Computed values

Calculations on LaPdSi2 [#63] with DFT (r2SCAN) yield a unscreened plasma energy of free electrons of 4.47 eV, a least unscreened plasma energy over polarisations of 3.42 eV, a lowest plasmon of 15.11 eV, a plasmonic quality −ε1/ε2 at 633 nm of 0.06, a sunlight absorbed by an opaque piece of 44 % and a daylight through a 10 nm film of 30 %.
Calculations on Ti2VRh5 [Pbam] with DFT (r2SCAN) yield a unscreened plasma energy of free electrons of 2.95 eV, a least unscreened plasma energy over polarisations of 2.77 eV, a lowest plasmon of 10.91 eV, a sunlight absorbed by an opaque piece of 39 %, a daylight through a 10 nm film of 12 % and a width of hyperbolic range of 0.00 eV.
With DFT (r2SCAN), we obtain for Sc5Al2Bi2 [#64] a unscreened plasma energy of free electrons of 1.67 eV, a least unscreened plasma energy over polarisations of 0.83 eV, a lowest plasmon of 14.63 eV, a sunlight absorbed by an opaque piece of 51 %, a daylight through a 10 nm film of 37 % and a width of hyperbolic range of 0.00 eV.
Calculations on TiRh2Pt5 [#55] with DFT (r2SCAN) yield a unscreened plasma energy of free electrons of 3.75 eV, a least unscreened plasma energy over polarisations of 2.72 eV, a plasmonic quality −ε1/ε2 at 633 nm of 0.41, a sunlight absorbed by an opaque piece of 27 %, a daylight through a 10 nm film of 10 % and a width of hyperbolic range of 0.00 eV.
Calculations on La2Ir4GeSb3 [P-4m2] with DFT (r2SCAN) yield a unscreened plasma energy of free electrons of 3.51 eV, a least unscreened plasma energy over polarisations of 2.28 eV, a lowest plasmon of 16.30 eV, a sunlight absorbed by an opaque piece of 50 %, a daylight through a 10 nm film of 33 % and a width of hyperbolic range of 0.00 eV.
Calculations on NiZn3 [I4/mmm] with DFT (r2SCAN) yield a unscreened plasma energy of free electrons of 7.12 eV, a least unscreened plasma energy over polarisations of 6.64 eV, a lowest plasmon of 13.58 eV, a sunlight absorbed by an opaque piece of 32 %, a daylight through a 10 nm film of 26 % and a width of hyperbolic range of 0.00 eV.
Calculations on ScRh3Al2 [#123] with DFT (r2SCAN) yield a unscreened plasma energy of free electrons of 3.70 eV, a least unscreened plasma energy over polarisations of 3.19 eV, a lowest plasmon of 16.96 eV, a sunlight absorbed by an opaque piece of 46 %, a daylight through a 10 nm film of 32 % and a width of hyperbolic range of 0.00 eV.
Calculations on Hf2ZnGa [#123] with DFT (r2SCAN) yield a unscreened plasma energy of free electrons of 4.19 eV, a least unscreened plasma energy over polarisations of 3.27 eV, a lowest plasmon of 16.57 eV, a sunlight absorbed by an opaque piece of 43 %, a daylight through a 10 nm film of 25 % and a width of hyperbolic range of 0.00 eV.
Calculations on Mg4Pd5Sb4 [#160] with DFT (r2SCAN) yield a unscreened plasma energy of free electrons of 4.76 eV, a least unscreened plasma energy over polarisations of 3.55 eV, a lowest plasmon of 1.98 eV, a width of clear window above plasmon of 0.00 eV, a plasmonic quality −ε1/ε2 at 633 nm of 0.27 and a sunlight absorbed by an opaque piece of 41 %.
With DFT (r2SCAN), we obtain for ZrPd2Bi [#123] a unscreened plasma energy of free electrons of 4.88 eV, a least unscreened plasma energy over polarisations of 3.28 eV, a lowest plasmon of 12.44 eV, a sunlight absorbed by an opaque piece of 44 %, a daylight through a 10 nm film of 24 % and a width of hyperbolic range of 0.09 eV.
Calculations on HfPd5Zn [#123] with DFT (r2SCAN) yield a unscreened plasma energy of free electrons of 4.56 eV, a lowest plasmon of 9.49 eV, a sunlight absorbed by an opaque piece of 48 %, a daylight through a 10 nm film of 18 %, a width of hyperbolic range of 0.00 eV and a mean interband ε2 from 800 to 2500 nm of 16.
With DFT (r2SCAN), we obtain for Nb6Si5 [#72] a unscreened plasma energy of free electrons of 2.55 eV, a least unscreened plasma energy over polarisations of 2.00 eV, a lowest plasmon of 20.84 eV, a sunlight absorbed by an opaque piece of 43 %, a daylight through a 10 nm film of 22 % and a width of hyperbolic range of 0.00 eV.
Calculations on La2Pt3Al4Si2 [#65] with DFT (r2SCAN) yield a unscreened plasma energy of free electrons of 4.59 eV, a least unscreened plasma energy over polarisations of 3.06 eV, a lowest plasmon of 14.93 eV, a plasmonic quality −ε1/ε2 at 633 nm of 0.35, a sunlight absorbed by an opaque piece of 39 % and a daylight through a 10 nm film of 37 %.
Calculations on PuAgSn [P63/mmc] with DFT (r2SCAN) yield a unscreened plasma energy of free electrons of 3.63 eV, a least unscreened plasma energy over polarisations of 2.28 eV, a lowest plasmon of 13.60 eV, a sunlight absorbed by an opaque piece of 45 %, a daylight through a 10 nm film of 25 % and a width of hyperbolic range of 0.00 eV.
With DFT (r2SCAN), we obtain for Ti2MoCo [P4/mmm] a unscreened plasma energy of free electrons of 5.47 eV, a least unscreened plasma energy over polarisations of 4.88 eV, a lowest plasmon of 14.77 eV, a sunlight absorbed by an opaque piece of 38 %, a daylight through a 10 nm film of 14 % and a width of hyperbolic range of 0.00 eV.
With DFT (r2SCAN), we obtain for Sc5Rh2Al4 [#55] a unscreened plasma energy of free electrons of 2.82 eV, a least unscreened plasma energy over polarisations of 2.06 eV, a lowest plasmon of 13.88 eV, a plasmonic quality −ε1/ε2 at 633 nm of 0.00, a sunlight absorbed by an opaque piece of 41 % and a daylight through a 10 nm film of 25 %.
With DFT (r2SCAN), we obtain for CaNiAu [#74] a unscreened plasma energy of free electrons of 3.47 eV, a least unscreened plasma energy over polarisations of 3.20 eV, a lowest plasmon of 9.39 eV, a plasmonic quality −ε1/ε2 at 633 nm of 0.47, a sunlight absorbed by an opaque piece of 35 % and a daylight through a 10 nm film of 28 %.
With DFT (r2SCAN), we obtain for HfMo2Ga2 [#127] a unscreened plasma energy of free electrons of 2.31 eV, a least unscreened plasma energy over polarisations of 2.07 eV, a lowest plasmon of 19.75 eV, a sunlight absorbed by an opaque piece of 49 %, a daylight through a 10 nm film of 20 % and a width of hyperbolic range of 0.00 eV.
With r²SCAN+rVV10, we obtain for La5HgTe4 [#87] a unscreened plasma energy of free electrons of 2.11 eV, a least unscreened plasma energy over polarisations of 2.02 eV, a lowest plasmon of 10.76 eV, a plasmonic quality −ε1/ε2 at 633 nm of 0.20, a sunlight absorbed by an opaque piece of 56 % and a daylight through a 10 nm film of 65 %.
Calculations on Mg2Rh5ZnB2 [#127] with DFT (r2SCAN) yield a unscreened plasma energy of free electrons of 4.82 eV, a least unscreened plasma energy over polarisations of 3.45 eV, a lowest plasmon of 17.15 eV, a plasmonic quality −ε1/ε2 at 633 nm of 0.07, a sunlight absorbed by an opaque piece of 41 % and a daylight through a 10 nm film of 30 %.
With DFT (r2SCAN), we obtain for RuAu2Zn5 [#139] a unscreened plasma energy of free electrons of 5.15 eV, a least unscreened plasma energy over polarisations of 3.57 eV, a lowest plasmon of 13.47 eV, a sunlight absorbed by an opaque piece of 41 %, a daylight through a 10 nm film of 26 % and a width of hyperbolic range of 0.06 eV.
With DFT (r2SCAN), we obtain for RhZn [C2/m] a unscreened plasma energy of free electrons of 5.27 eV, a least unscreened plasma energy over polarisations of 3.88 eV, a lowest plasmon of 13.10 eV, a plasmonic quality −ε1/ε2 at 633 nm of 0.21, a sunlight absorbed by an opaque piece of 35 % and a daylight through a 10 nm film of 17 %.
Calculations on Au2MnIn [#225] with DFT (r2SCAN) yield a unscreened plasma energy of free electrons of 7.55 eV, a lowest plasmon of 11.03 eV, a plasmonic quality −ε1/ε2 at 633 nm of 0.72, a sunlight absorbed by an opaque piece of 27 %, a daylight through a 10 nm film of 30 % and a mean interband ε2 from 800 to 2500 nm of 23.
With DFT (r2SCAN), we obtain for La2PtZn [#38] a unscreened plasma energy of free electrons of 3.20 eV, a least unscreened plasma energy over polarisations of 3.11 eV, a lowest plasmon of 12.10 eV, a plasmonic quality −ε1/ε2 at 633 nm of 0.63, a sunlight absorbed by an opaque piece of 39 % and a daylight through a 10 nm film of 41 %.
With DFT (r2SCAN), we obtain for LaPt2ZnGa [#119] a unscreened plasma energy of free electrons of 5.40 eV, a least unscreened plasma energy over polarisations of 4.33 eV, a lowest plasmon of 13.19 eV, a plasmonic quality −ε1/ε2 at 633 nm of 0.88, a sunlight absorbed by an opaque piece of 36 % and a daylight through a 10 nm film of 46 %.
With r²SCAN+rVV10, we obtain for TiTaSe4 [#12] a unscreened plasma energy of free electrons of 3.47 eV, a least unscreened plasma energy over polarisations of 1.23 eV, a lowest plasmon of 20.48 eV, a sunlight absorbed by an opaque piece of 59 %, a daylight through a 10 nm film of 59 % and a width of hyperbolic range of 0.22 eV.
Calculations on Mg3HfNi8 [#160] with DFT (r2SCAN) yield a unscreened plasma energy of free electrons of 3.87 eV, a least unscreened plasma energy over polarisations of 3.80 eV, a lowest plasmon of 10.23 eV, a plasmonic quality −ε1/ε2 at 633 nm of 0.53, a sunlight absorbed by an opaque piece of 35 % and a daylight through a 10 nm film of 28 %.
Calculations on La4CoSnSb [#63] with DFT (r2SCAN) yield a unscreened plasma energy of free electrons of 2.32 eV, a least unscreened plasma energy over polarisations of 1.60 eV, a lowest plasmon of 11.04 eV, a sunlight absorbed by an opaque piece of 53 %, a daylight through a 10 nm film of 30 % and a width of hyperbolic range of 0.00 eV.
Calculations on Ca3Mg [#194] with DFT (r2SCAN) yield a unscreened plasma energy of free electrons of 3.37 eV, a least unscreened plasma energy over polarisations of 3.05 eV, a lowest plasmon of 8.99 eV, a plasmonic quality −ε1/ε2 at 633 nm of 2.1, a sunlight absorbed by an opaque piece of 25 % and a daylight through a 10 nm film of 61 %.
With DFT (r2SCAN), we obtain for Ti3CrIr2 [Cmmm] a unscreened plasma energy of free electrons of 3.01 eV, a least unscreened plasma energy over polarisations of 2.79 eV, a lowest plasmon of 12.46 eV, a sunlight absorbed by an opaque piece of 40 %, a daylight through a 10 nm film of 11 % and a width of hyperbolic range of 0.00 eV.
With DFT (r2SCAN), we obtain for Mg4Ag3Sn [#166] a unscreened plasma energy of free electrons of 6.66 eV, a lowest plasmon of 10.66 eV, a plasmonic quality −ε1/ε2 at 633 nm of 0.93, a sunlight absorbed by an opaque piece of 23 %, a daylight through a 10 nm film of 17 % and a width of hyperbolic range of 0.00 eV.
With DFT (r2SCAN), we obtain for Sc2Ir [Pnma] a unscreened plasma energy of free electrons of 2.33 eV, a least unscreened plasma energy over polarisations of 2.12 eV, a lowest plasmon of 12.44 eV, a sunlight absorbed by an opaque piece of 48 %, a daylight through a 10 nm film of 29 % and a width of hyperbolic range of 0.00 eV.